RPBE on rescaled r2SCAN geometries gives the substitutional In-Pt pair (both on Cu sites) in copper (space group No. 225) (108-site supercell, 4.41 Å apart, on lattice sites 4.37 Å apart, sharing 2 host neighbours) (remark: the same calculation in r2SCAN missed its lab check on indium's pairs in Cu and Ag) an E_bind (> 0 attractive, < 0 repulsive) of 0.027 eV.